Calculated properties

Cs2CaH2F2 in I4/mmm, No. 139
functional: r²SCAN+rVV10
formation enthalpy: -2.0 eV/atom